Task: estimate the Boltzmann equation in r2SCAN+rVV10 result for CuCd2GaTe4 (I-42m, #121).
Answer: share of the lattice thermal conductivity that is tunnelling between modes at 300 K by the Boltzmann equation in r2SCAN 2.35 %, ratio of the best direction's lattice thermal conductivity to the worst's at 300 K by the Boltzmann equation in r2SCAN 1.19, lattice thermal conductivity in its worst direction at 300 K by the Boltzmann equation in r2SCAN 3.82 W/(m K), mean width of the phonons, as a share of their frequency, at 300 K by the Boltzmann equation in r2SCAN 1.84 % and mean lattice thermal conductivity at 300 K by the Boltzmann equation in r2SCAN 4.32 W/(m K)